Calculations on Ni2Si3 in #194 with AM05 yield a ΔE_f of -0.51 eV atom⁻¹.
Calculations on Zr6AlGa2C3 in #12 with BEEF-vdW yield a ΔE_f of -0.72 eV atom⁻¹.
Experiment gives AgGaS2 (I-42d) a formation enthalpy of -302.8 kJ/mol (298 K, EMF). With r2SCAN meta-GGA, we obtain for chalcopyrite silver thiogallate a ΔE_f of -0.64 eV atom⁻¹.
Calculations on TiTa2CN2 in #156 with mBEEF (remark: doubtful: it includes the strain energy of another functional's geometry) yield a ΔE_f of -0.91 eV atom⁻¹.
With PET-OMat-S+D3(BJ) (machine-learned potential), we obtain for KInSe2 in #119 a ΔE_f of -0.89 eV atom⁻¹.
Calculations on Zn3S2Te in I-4m2 with PET-OMat-S (machine-learned potential) yield a ΔE_f of -0.65 eV atom⁻¹.
Calculations on HfZrB2 in Amm2 with PET-OMAD-S (machine-learned potential) yield a ΔE_f of -0.79 eV atom⁻¹.
With PBEsol+D3(BJ), we obtain for chalcopyrite Ga0.5Al0.5P a ΔE_f of -0.43 eV atom⁻¹.
With r²SCAN+rVV10, we obtain for ordered Sc0.2Al0.8N in #119 (remark: doubtful: it includes the strain energy of another functional's geometry) a ΔE_f of -1.70 eV atom⁻¹.
Calculations on YNiSi in #187 with OFR2 yield a ΔE_f of -0.81 eV atom⁻¹.
Experiment gives ZnTiO3 (R-3) a formation enthalpy of -309.1 kcal/mol (298 K). Calculations on LiNbO3-type zinc metatitanate with rev-vdW-DF2 yield a ΔE_f of -2.57 eV atom⁻¹.
Calculations on Li2CuAs in #216 with PET-OMat-S (machine-learned potential) yield a ΔE_f of -0.49 eV atom⁻¹.
Calculations on ordered Cs1.5Rb0.5Se in #115 with r²SCAN+D3(BJ) yield a ΔE_f of -1.29 eV atom⁻¹.
Calculations on HfTiN in #156 with PET-OMat-S (machine-learned potential) yield a ΔE_f of -1.27 eV atom⁻¹.
With r²SCAN+rVV10, we obtain for ordered Sn0.5Ge0.25Si0.25 in #156 (remark: doubtful: it includes the strain energy of another functional's geometry) a ΔE_f of 0.14 eV atom⁻¹.
With PET-OMat-S (machine-learned potential), we obtain for Mo3Sb in #223 a ΔE_f of 0.10 eV atom⁻¹.
With DFT (PBEsol), we obtain for HgSn3Te3Se in #38 a ΔE_f of -0.25 eV atom⁻¹.
With MACE-MPA-0 (machine-learned potential), we obtain for BaBiO3 in R3 a ΔE_f of -1.90 eV atom⁻¹.
With r²SCAN+D3(BJ), we obtain for Mo2SSeTe2 in #156 a ΔE_f of -0.55 eV atom⁻¹.
With r2SCAN meta-GGA, we obtain for BaCaGeS4 in #11 a ΔE_f of -1.67 eV atom⁻¹.
With DFT (PBEsol), we obtain for La2YFe2RuSi6 in #12 a ΔE_f of -0.73 eV atom⁻¹.
Calculations on Pt2PdSi in #69 with r2SCAN meta-GGA yield a ΔE_f of -0.53 eV atom⁻¹.
Calculations on Pb4Cd2S3Se3 in #12 with r2SCAN meta-GGA yield a ΔE_f of -0.67 eV atom⁻¹.
With SCAN+rVV10, we obtain for Au3AsSe4 in #215 a ΔE_f of 0.10 eV atom⁻¹.
Calculations on FeIr2Mg3 in #123 with BLYP (remark: not the ground state; doubtful: it includes the strain energy of another functional's geometry) yield a ΔE_f of -0.27 eV atom⁻¹.
With PET-MAD-S 1.6 (machine-learned potential), we obtain for NaLi3Be2Te4 in #8 a ΔE_f of -0.82 eV atom⁻¹.
Calculations on Cu2SbAsS8 in C2 with HSE06+D3(BJ) yield a ΔE_f of -0.02 eV atom⁻¹.
With rVV10, we obtain for PdTeBr2 in #11 a ΔE_f of -0.56 eV atom⁻¹.
Calculations on K5CuO4 in #12 with MACE-MPA-0 (machine-learned potential) yield a ΔE_f of -1.07 eV atom⁻¹.
With optB86b-vdW, we obtain for PbWF6 in #148 (remark: doubtful: it includes the strain energy of another functional's geometry) a ΔE_f of -2.33 eV atom⁻¹.
With SCAN+rVV10, we obtain for PrHI2 in #194 (remark: doubtful: it includes the strain energy of another functional's geometry) a ΔE_f of -1.61 eV atom⁻¹.
Calculations on In2Al2AsP3 in #115 with DFT (PBEsol) yield a ΔE_f of -0.34 eV atom⁻¹.